[optB88-vdW//rev-vdW-DF2] the reaction N2H4* → 2 NH2* on Ir(111) precovered with 1.9 hfac per nm², 1.61 nm² cell, hfac: hexafluoroacetylacetonate (remark: the same calculation in rev-vdW-DF2 missed its lab check on clean surfaces' barriers; the layer rearranges into a higher form than its reference, and a lower one may exist; the barrier may be too low, as DFT didn't follow the whole path): reverse barrier referenced to the products adsorbed separately = 1.13 eV